formula	symmetry	system	functional	remark	result
triclinic NbO8Sb3	P-1, No. 2	-	PBEsol	-	net moment 0.00 μB per atom
rhombohedral Hf6InN	R-3, No. 148	-	r²SCAN	-	density 12.68 g/cm³; energy above competing phases 67 meV/atom; cohesive energy 6.22 eV/atom; states at Fermi level 0.74 per eV per atom
tetragonal Br8O7Pr8	P-4m2, No. 115	-	HSE06	4f levels left out	calculated band gap 1.90 eV
Rh5Bi8	P-1	-	r²SCAN+rVV10	-	shear modulus 22 GPa; Young's modulus 60 GPa
SbPS4	P-1	-	r²SCAN+rVV10	-	shear modulus 6 GPa; Young's modulus 15 GPa
monoclinic AgNS17Ti6V3	Cm, No. 8	-	r²SCAN	-	density 3.24 g/cm³; energy above competing phases 48 meV/atom; cohesive energy 4.83 eV/atom; states at Fermi level 0.13 per eV per atom
tetragonal AlFe4Si3Th4	P4mm, No. 99	-	r²SCAN	-	shear modulus 44 GPa; Young's modulus 111 GPa
monoclinic Al2GaInO6	C2/c, No. 15	-	r²SCAN	-	net moment 0.00 μB per atom
murdochite-type MnNi6O8	Fm-3m, No. 225	-	r²SCAN+U	-	calculated band gap 2.36 eV
NiPd3Be4	P4/mmm	compare: mixture	PBEsol against the same mixture relaxed again	-	energy in PBEsol above the mixture of its competing phases 10 meV per atom
tetragonal Mg2Sb2SiTe	I-4m2, No. 119	-	r²SCAN+rVV10	-	density 4.00 g/cm³; energy above competing phases 139 meV/atom; cohesive energy 3.10 eV/atom
orthorhombic C2TeY2(112)	Cmcm, No. 63	-	r²SCAN+rVV10	-	work function 2.57 eV